Compound, Space group, Case, Functional, Remark, Average defect scattering rate of 0.5 THz phonons from the force-constant difference alone [ns⁻¹], Average defect scattering rate of 1 THz phonons from the force-constant difference alone [ns⁻¹], Average defect scattering rate of 1.5 THz phonons from the force-constant difference alone [ns⁻¹], Average defect scattering rate of 2 THz phonons from the force-constant difference alone [ns⁻¹], Average defect scattering rate of 3 THz phonons from the force-constant difference alone [ns⁻¹], Average defect scattering rate of 4 THz phonons from the force-constant difference alone [ns⁻¹]
ZnInGaO4, R3m, "Fe on In's site, ordered model, charge +1, 4 unpaired electrons, no free-carrier scattering, 1e20 defects/cm³", PBEsol (partly with r²SCAN force constants) + T-matrix and Boltzmann transport, "the same calculation in r2SCAN missed its lab check on dopants that give free carriers; the defect's scattering is probably a little low; leaves out scattering by the defect's spin or reorientation; the change in the bonds probably reaches beyond the atoms calculated; the real, disordered material conducts heat much less well", 0.098, 1.8, 12, 68, 48, 73